DFT results

product complex for the gas-phase ligand-exchange reaction MoO2Br2 + AlH3 → MoH(O)2Br + AlH2Br, total electron spin 0 by ωB97X-D3(BJ) -> Al-Br distance (bond that the reaction forms) 2.51 Å, Al-Br Mayer bond order (bond that the reaction forms) 0.47
gaseous AlBr⁻, doublet, anion of: aluminium monobromide by ωB97X-D3(BJ) -> Al-Br distance 2.467 Å
product complex for the gas-phase ligand-exchange reaction MoBr4 + AlH3 → MoHBr3 + AlH2Br, spin multiplicity 3 by ωB97X-D3(BJ) -> Al-Br distance (bond that the reaction forms) 2.25 Å, Al-Br Mayer bond order (bond that the reaction forms) 1.18
gaseous Al(N(CH3)2)2Br by PBE0-D3(BJ) -> Al-Br distance (centre to ligand) 2.26 Å, Al-N distance (centre to ligand) 1.766 Å, intrinsic atomic orbital charge on the central Al 1.07 e, Bader charge on the central Al 2.39 e
gaseous Al(CH3)Br2 by PBE0-D3(BJ) -> Al-Br distance (centre to ligand) 2.246 Å, Al-C distance (centre to ligand) 1.93 Å, intrinsic atomic orbital charge on the central Al 0.94 e, Bader charge on the central Al 2.29 e
first-order saddle point on the gas-phase ligand-exchange pathway from TiBr4 + Al(C2H5)3 to Ti(C2H5)Br3 + Al(C2H5)2Br, S = 0 pathway, step 1 of 2 by ωB97X-D3(BJ) -> Al-Br distance (bond that the reaction forms) 2.65 Å, Al-Br Mayer bond order (bond that the reaction forms) 0.28
the reactant complex of the gas-phase ligand exchange ScBr3 + Al(CH3)2Cl → ScBr2Cl + Al(CH3)2Br, singlet by ωB97X-D3(BJ) -> Al-Br distance (bond that the reaction forms) 2.47 Å, Al-Br Mayer bond order (bond that the reaction forms) 0.54
an intermediate of the gas-phase ligand exchange SiBr4 + AlH3 → SiHBr3 + AlH2Br, singlet, with both the old and the new bonds by ωB97X-D3(BJ) -> Al-Br distance (bond that the reaction forms) 2.45 Å, Al-Br Mayer bond order (bond that the reaction forms) 0.60